Computed values

* monoclinic Ce2Ru2Al2C [C2/m, #12]: PET-OMat-S (machine-learned potential) atomic volume 19 Å³/atom
* monoclinic W2TiS5Te [Cm, #8]: rev-vdW-DF2 atomic volume 20 Å³/atom